At the the Wannier-Mott model (on r2SCAN's masses and permittivity) level, CdIn2GeN4 [I-42m] (remark: by the Wannier-Mott model) shows a binding energy of the lowest-lying singlet exciton with one-shot GW energies of 0.011 eV.

According to DFT-r2SCAN, half-Heusler TiPtGe [F-43m] has a mass density of 9.96 g/cm³, an energy relative to competing phases of -232 meV/atom and an energy of cohesion of 5.72 eV/atom.

According to DFT-HSE06, Ba3Ta2O8 [R-3m] has a calculated energy band gap of 6.06 eV.

According to r2SCAN's bands fitted to HSE06's (with spin-orbit coupling), BiIn3S6 [P2_1/m] has an E_g used (HSE06+SOC) of 2.30 eV.

According to DFT-r2SCAN, Y3HfAs4 [Cmmm] has a calculated energy band gap of 0.00 eV.

According to Boltzmann equation in r2SCAN, Ga2GeTe [I-42d] has an off-diagonal fraction κ_OD/κ_L at 300 K (BTE, r2SCAN) of 1.52 %, a r2SCAN Boltzmann-transport lattice thermal conductivity anisotropy (highest/lowest direction) at 300 K of 1.10, a r2SCAN phonon thermal conductivity κ_ph in the direction of poorest heat conduction at 300 K of 9.20 W m⁻¹ K⁻¹, a ⟨Γ/ω⟩ (phonon BTE, r2SCAN, 300 K) of 0.93 % and a κ_l,avg (300 K, phonon BTE, r2SCAN) of 9.80 W m⁻¹ K⁻¹.

At the r2SCAN+U with independent particles and r2SCAN+U's gap level, In3VO6 [Ia-3] (gap: own, wavelength: 589, thickness: 30) shows a variation of the optical absorption onset with polarisation of 0.00 eV, a linear absorption coefficient at a wavelength of 589 nm of 0.36 per μm, a photovoltaic efficiency limit for an absorber thickness of 30 nm of 0.99 % and a high-frequency dielectric constant ε_∞ in the independent-particle approximation of 4.55.

According to r2SCAN0, Mg2CdO3 [Immm] has a mean atomic volume of 10.5 Å³/atom.